Computed values

* HfZrIr3W [R3m]: optB88-vdW energy of formation -0.66 eV/atom
* platinum tin niobium sulfide (PtSn2Nb2S10) [Cm], two-dimensional structure, 1 layer: HSE06+D3(BJ) (remark: doubtful: it includes the strain energy of another functional's geometry) energy of formation -0.63 eV/atom
* rubidium potassium technetium oxide (Rb2KTcO4) [I-4]: SCAN+rVV10 (remark: doubtful: it includes the strain energy of another functional's geometry) energy of formation -1.79 eV/atom
* Al5B2N7 [R3m]: rev-vdW-DF2 (remark: doubtful: it includes the strain energy of another functional's geometry) energy of formation -1.30 eV/atom